First-principles data

According to GGA-PBE, CsKTeCl₆ (F4̄3m) (-2% uniaxial deformation along [110]) (remark: doubtful) has an average electron effective mass of 0.67 m_0.
According to RPBE, Ba₁₀As₅ClBr₄ (R3̄m) has an average electron effective mass of 0.44 m_0.
At the GGA-PBEsol level, Ge₃Si₃N₈ (Pm) ((001) plane strained biaxially by +2.25%, remaining dimensions unchanged) shows an average electron effective mass of 0.35 m_0.
At the GGA-PBEsol level, Rh2O3(II)-type gallia (ε_biax = +1.2% in the (001) plane) shows an average electron effective mass of 0.20 m_0. As measured, unstrained Ga2O3 (β, C2/m) has an electron mass of 0.28 m_e (single crystal, approximate).
At the DFT-LDA level, In₂SeS (P6̄m2) shows an average electron effective mass of 0.09 m_0.
According to DFT-LDA, Sr₂HfPbO₆ (I4/m) has an average electron effective mass of 0.40 m_0.
According to DFT-LDA, WMo3S8 (Imm2) (remark: doubtful) has an average electron effective mass of 0.54 m_0.
At the GGA-PBE level, LaYLu₂O₆ (Pm) shows an average electron effective mass of 0.56 m_0.
At the rev-vdW-DF2 level, BN (boron nitride) (Fmm2) shows an average electron effective mass of 0.48 m_0.
At the GGA-PBEsol level, a two-dimensional structure of V₂MoO₈ (-0.5% uniaxial strain along the shortest lattice vector) shows an average electron effective mass of 0.91 m_0.
At the PW91 level, Mg2CdZnSe4 (P3m1) shows an average electron effective mass of 0.13 m_0.
At the BLYP level, WO₃ (tungstic oxide) (P4̄2₁m) (ε_biax = +2.4% in the (001) plane) shows an average electron effective mass of 0.47 m_0. When unstrained WO3 (P21/c) is measured, the electron mass is 0.9 m_e (298 K, approximate value).